Simulation summary

Q: What does r2SCAN+rVV10 give for MoCl5 adsorbed on a full inhibitor layer of dichlorodimethylsilane (bound by SiMe2Cl2 + H* → SiC2H6Cl* + HCl; 3.6 per nm²), less one molecule per cell, on amorphous Al2O3 with 7.2 OH per nm² (1.11 nm² cell) (remark: not checked against measurements; one patch of a glass that a learned potential made; the slab has a lower form)?
A: The non-dissociative adsorption energy (negative if bound) is -0.64 eV.

Task: estimate the HSE result for an As substitutional on Se in ordered ZnSe$_{0.25}$S$_{0.75}$ (space group P-43m) (ordered phase of the alloy) (remark: the host's gap may be too narrow; not checked against measurements).
Answer: (+1/0) charge transition level above the VBM 0.50 eV, donor ionization energy (+1/0) 2.53 eV, acceptor ionization energy (0/−1) 0.93 eV and (0/−1) charge transition level below the CBM 2.10 eV

Task: estimate the ωB97M-V//ωB97X-D3(BJ) result for the gas-phase dissociative electron attachment e⁻ + GeMe3(OAc) → GeMe3 + OAc⁻ (remark: not checked against measurements).
Answer: thermodynamic energy threshold E$_{thr}$ at 0 K 1.28 eV

Task: estimate the binary-encounter-Bethe (BEB) theory on Hartree-Fock orbitals with an ωB97M-V threshold result for gaseous Al(OAc)2 (name: bis(acetato)aluminium) (remark: not checked against measurements).
Answer: maximum total electron-impact ionization cross section 15.7 Å² and E(σ$_{max}$) for electron-impact ionization 86 eV

Task: estimate the harmonic transition-state theory on r2SCAN+rVV10//rev-vdW-DF2 result for CH$_{2}$CH$_{2}$CHC(ads) → CHCH$_{2}$CHC(ads) + H(ads) on the Ir(211) surface (remark: the same calculation in rev-vdW-DF2 missed its lab check on barriers).
Answer: lg(k$_{fwd}$/s⁻¹) at 200 °C 10.2, lg(k$_{fwd}$/s⁻¹) at 300 °C 10.7, lg(k$_{fwd}$/s⁻¹) at 400 °C 11.0 and log₁₀(k_−1/s⁻¹), reverse step, per site with θ = 1 for each reacting adsorbate, T = 300 °C 6.8

Task: estimate the scalar-relativistic r2SCAN result for the krypton–tin neutral-atom pair in isolation (lowest-energy spin-unrestricted solution found).
Answer: net number of unpaired electrons at 0.7 Å 2, net number of unpaired electrons at 0.8 Å 2, net number of unpaired electrons at 0.9 Å 2, net number of unpaired electrons at 1 Å 2, net number of unpaired electrons at 1.1 Å 2 and net number of unpaired electrons at 1.2 Å 2

Q: What does r2SCAN+rVV10 give for initially bare Si(111), with adatoms and rest atoms (2×2), after adsorbing 1.3 H per nm² (1.53 nm² cell) (remark: from a provisional projection)?
A: The ⟨ICOHP⟩ of intact Si–Si back bonds, before modification, surface Si sites taking up 1 added H is -5.51 eV and the final-state average ICOHP of the unbroken back bonds to Si of surface Si atoms having 1 added H neighbors is -5.65 eV.

Task: estimate the r2SCAN+rVV10 result for the reaction H2O(g) → OH* + H* (dissociative adsorption; OH goes to the In atom and H to the P atom) at two top atoms that surface each other across a trough (bare In and bare P) on InP(110) (clean surface) (simulation cell of area 1.47 nm²).
Answer: TS bond length of the new O-In bond 2.15 Å, TS bond length of the new H-P bond 1.54 Å, TS bond length of the scissile O-H bond 1.56 Å and lower bound on the imaginary frequency of the transition state 460 cm-1